Simulation summary

ScRh4 [I4/m, No. 87], (110) surface, 8.6 Å film / DFT-PBEsol / density of states within about 0.2 eV of the Fermi level 1.563 states/eV per atom
La2Pt2Au [P4/mbm, No. 127], (101) surface, 12.1 Å film / r2SCAN+D3(BJ)-ATM (remark: doubtful) / density of states within about 0.2 eV of the Fermi level 0.575 states/eV per atom
Mg2NiCu [Fm-3m, No. 225], (110) surface, 4.3 Å film / DFT (r2SCAN) / density of states within about 0.2 eV of the Fermi level 0.534 states/eV per atom
CaPdAgSi2 [I-4m2, No. 119] / DFT-PBEsol / density of states within about 0.2 eV of the Fermi level 0.444 states/eV per atom / shear modulus (Hill average) 42.37 GPa / Young's modulus (Hill average) 112.1 GPa / elastic constant C11 160.8 GPa / elastic constant C12 53.27 GPa / elastic constant C13 89.35 GPa
AgSn2Sb [R-3m, No. 166] / hybrid DFT (HSE06) / density of states within about 0.2 eV of the Fermi level 0.355 states/eV per atom / mean Fermi velocity 11.11 10⁵ m/s
TiNbMoCo [Imm2, No. 44], (100) surface, 9.6 Å film / DFT-PBEsol / density of states within about 0.2 eV of the Fermi level 1.231 states/eV per atom
La4RhPd [P4/mcc, No. 124], (101) surface, 7.1 Å film / HSEsol / density of states within about 0.2 eV of the Fermi level 0.941 states/eV per atom
CaHgSn [P6_3mc, No. 186] / BEEF-vdW / density of states within about 0.2 eV of the Fermi level 0.158 states/eV per atom